Computed values

r2SCAN run on LiSn4Se4S4 (F-43m), (211) surface finished: surface energy = 0.3 J m-2
r2SCAN run on Cd2Cr3IrS8 (R-3m, no. 166), (01-12) surface plane (remark: may be polar) finished: surface energy = 0.9 J m-2
r2SCAN+rVV10 run on Ta13W6Pb (Cmcm) finished: theoretical bandgap = 0.0 eV
r2SCAN+rVV10 run on K3Ti8Sb6Te4 (R-3m) finished: enthalpy of formation = -0.7 eV per atom
r2SCAN+D4 run on CuTe2I (P2_1/c, no. 14) finished: bulk modulus K = 19 GPa
r2SCAN run on LiMg2BeGa3Te8 (P-4, no. 81) finished: ρ = 4.68 g/cm^3, formation energy with respect to competing phases = 11 meV/atom, crystal binding energy relative to isolated atoms = 3.04 eV per atom
HSE06 run on Ga13SbAs7P7 (R3, no. 146) finished: enthalpy of formation = -0.4 eV per atom
r2SCAN run on LiCuSc2Se4 (P2_1/m, no. 11), (001) surface plane finished: surface energy = 0.4 J m-2
r2SCAN run on GeSi7C8 (R3m, no. 160), neutral Si vacancy, Si-rich limit finished: formation energy = 4.8 eV
r2SCAN+rVV10 run on Rb2Mo3Tc3Sb3Se3 (Pm, no. 6), spin-unpolarized finished: ρ = 6.33 g/cm^3, crystal binding energy relative to isolated atoms = 4.48 eV per atom
r2SCAN+U run on Ni7Al2O10 (P-1, no. 2) finished: enthalpy of formation = -1.7 eV per atom
r2SCAN+rVV10 run on CaAgSF (R-3m, no. 166) finished: ρ = 4.63 g/cm^3, formation energy with respect to competing phases = 58 meV/atom, crystal binding energy relative to isolated atoms = 4.54 eV per atom
HSE06 run on weberite-type La3TaO7 finished: net spin moment = 0.0 μ_B/atom
r2SCAN run on LiZr2N3 (Immm) finished: mean atomic volume = 12 A^3/atom
r2SCAN run on Rb3Pd9Ge4Si2 (Cmcm, no. 63) finished: mean atomic volume = 19 A^3/atom
r2SCAN+D4 run on Bi3S4 (R-3m) finished: mean atomic volume = 26 A^3/atom